First-principles data

r2SCAN+rVV10 gives Tl₂SnAs₂S₆ (P3̄) a B/G ratio of 2.01, a longitudinal wave velocity of 3.43 km s⁻¹, a transverse wave speed cT of 1.87 km s⁻¹, an average elastic wave velocity vm of 2.09 km s⁻¹, a T_Debye of 212 K and an amorphous limit of the lattice thermal conductivity of 0.46 W/mK.
r²SCAN predicts that LaMnSiN (P4/nmm) has an elastic constant C11 of 156 GPa, an elastic constant C12 of 76.3 GPa, an elastic constant C13 of 60.6 GPa, an elastic constant C33 of 266 GPa, an elastic constant C44 of 83.1 GPa and an elastic constant C66 of 80.3 GPa.
r²SCAN predicts that LaScZrIr2 (I-4m2) has a n(Zr 4d) per atom summed over filled states of 3.0, an occupied Zr 4d band centre relative to EF of -2.43 eV, a n(Ir 5d) per atom summed over filled states of 8.0 and an occupied Ir 5d band centre relative to EF of -2.96 eV.
r²SCAN predicts that Ti₃Ni₄In (P4/mmm) has a calculated electronic band gap of 0.00 eV.
r²SCAN predicts that Sr₂CuTaS₅ (Cmc2₁) has an average Bader volume of Sr of 18.2 Å³, an average Bader volume of Cu of 12.8 Å³, an average Bader volume of Ta of 12.5 Å³ and an average Bader volume of S of 26.8 Å³.
r²SCAN predicts that BaSr₄Zn₂ (Cmmm) has a mean Bader charge on zinc atoms of -1.59 e.
r²SCAN gives ScCo₆Ge₄ (P6̄m2) a normalized volume derivative of the magnetic moment, (V/M)(dM/dV) of 4.34 and a bulk modulus of elasticity of 152 GPa.
HSE gives Li₃ErSc₂Se₆ (C2/m) (remark: 4f levels left out) a calculated electronic band gap of 2.16 eV.
r²SCAN predicts that Ag2S (P212121) has an absorption cross section per unit volume of a small sphere in water from 400 to 700 nm of 7.0 μm²/μm³ and an absorption cross section per unit volume of a small sphere in water from 700 to 1350 nm of 2.0 μm²/μm³.
r²SCAN predicts that Ba₂Pd₇In₁₂ (P6̄) has a n(Ba 5p) per atom summed over filled states of 5.9, an occupied Ba 5p band centre relative to EF of -13.64 eV, a n(Pd 4d) per atom summed over filled states of 9.4, an occupied Pd 4d band centre relative to EF of -3.18 eV, a n(In 5s) per atom summed over filled states of 1.1 and an occupied In 5s band centre relative to EF of -5.64 eV.
r²SCAN gives Rb₃WH₇ (Fmm2) a n(Rb 4p) per atom summed over filled states of 6.0, an occupied Rb 4p band centre relative to the VBM of -11.41 eV, a n(W 5d) per atom summed over filled states of 4.9, an occupied W 5d band centre relative to the VBM of -1.80 eV, a n(H 1s) per atom summed over filled states of 1.3 and an occupied H 1s band centre relative to the VBM of -2.74 eV.
r²SCAN gives V3Fe (Fm-3m) a free-carrier plasma frequency of 4.93 eV, a Fermi-surface rms average of vF of 4.20 ×10⁵ m/s, a ρλ of 9.43 ×10⁻¹⁶ Ω m² and a spin polarization P of the electric current of -49 %.
r2SCAN+rVV10 gives Gd5CoSb2 (Pnma) a Fermi-level DOS projected onto Gd 5d orbitals (per eV per Gd atom) of 0.55, a Fermi-level DOS projected onto Gd 4f orbitals (per eV per Gd atom) of 0.032, a Fermi-level DOS projected onto Co 3d orbitals (per eV per Co atom) of 0.29, a Fermi-level DOS projected onto Sb 5s orbitals (per eV per Sb atom) of 0.007 and a Fermi-level DOS projected onto Sb 5p orbitals (per eV per Sb atom) of 0.084.
r²SCAN gives LaPd₄CuSb₂ (R3̄m) a mean Bader charge on lanthanum atoms of 1.61 e, a mean Bader charge on palladium atoms of -0.55 e, a mean Bader charge on copper atoms of 0.27 e and a mean Bader charge on antimony atoms of 0.16 e.
r2SCAN+rVV10 gives La₂MgGaSe₅ (Cmc2₁) a Vzz(Mg) of -0.44 ×10²¹ V/m², a quadrupole asymmetry parameter for magnesium of 0.97, a Mg quadrupolar coupling constant CQ (absolute value) of 2.14 MHz, a highest pure quadrupole resonance frequency of magnesium of 0.569 MHz, a Vzz(Ga) of 5.28 ×10²¹ V/m² and a quadrupole asymmetry parameter for gallium of 0.38.
r2SCAN+U gives KCaCeBr₆ (P3̄1c) a Ca quadrupolar coupling constant CQ (absolute value) of 0.123 MHz, a highest pure quadrupole resonance frequency of calcium of 0.026 MHz, a Vzz(Br) of -7.42 ×10²¹ V/m², a quadrupole asymmetry parameter for bromine of 0.26, a Br quadrupolar coupling constant CQ (absolute value) of 55.4 MHz and a highest pure quadrupole resonance frequency of bromine of 28.0 MHz.
r²SCAN predicts that MgRuCuGa (Pmmm) has a free-carrier plasma frequency of 5.22 eV, a Fermi-surface rms average of vF of 6.59 ×10⁵ m/s, a ρλ of 12.8 ×10⁻¹⁶ Ω m², a minimum plasma energy ħω_p of 4.60 eV, a largest principal plasma frequency of 5.63 eV and a product of resistivity and electron mean free path along the most favourable axis of 10.7 ×10⁻¹⁶ Ω m².
r²SCAN predicts that yttrium sulfate (Pbcn) has a hole effective mass along the b axis of 8.3 m0, a c-axis hole effective mass of 11 m0 and a hole mass along the a-axis of 20 m0.
r2SCAN+U gives TlMoF4 (C2/c) a mean Bader charge on thallium atoms of 0.88 e, a mean Bader charge on molybdenum atoms of 2.19 e and a mean Bader charge on fluorine atoms of -0.77 e.
r²SCAN gives La₂NiPtP₂ (P6̄m2) an absorptive part ε2 of the interband dielectric function averaged from 800 to 2500 nm of 19.
r2SCAN+rVV10 predicts that Pd(NO₃)₂·2H₂O (P2₁/c) has a mean Bader charge on palladium atoms of 1.04 e, a mean Bader charge on nitrogen atoms of 0.90 e, a mean Bader charge on hydrogen atoms of 0.65 e and a mean Bader charge on oxygen atoms of -0.68 e.
r²SCAN predicts that MnIrCuGa (F-43m) has a Fermi-level DOS projected onto Mn 3d orbitals (per eV per Mn atom) of 0.30, a Fermi-level DOS projected onto Ir 5d orbitals (per eV per Ir atom) of 0.38, a Fermi-level DOS projected onto Cu 3d orbitals (per eV per Cu atom) of 0.096, a Fermi-level DOS projected onto Ga 4s orbitals (per eV per Ga atom) of 0.035 and a Fermi-level DOS projected onto Ga 4p orbitals (per eV per Ga atom) of 0.20.
r2SCAN+rVV10 predicts that Cs₂SnTe₄ (Pnma) has an electron mass parallel to the b-axis of 0.61 m0, an a-axis electron effective mass of 0.65 m0 and an electron m* (∥ c) of 0.88 m0.
r²SCAN predicts that Zr₂CSe (R3̄m) has a Vzz(Se) of 7.14 ×10²¹ V/m² and a quadrupole asymmetry parameter for selenium of 0.00.